First-principles data

Within RPBE, the RuP(011) surface in Pnma (remark: on (011), C next to Ru, O to P) is found to have an energy of CO2's fragments side by side in RPBE of -0.06 eV.

Within RPBE, the Bi2In5Te(110) surface in I4/mcm (remark: on (110), C nearest to Bi, O to In) is found to have an energy of CO2's fragments side by side in RPBE of 1.64 eV.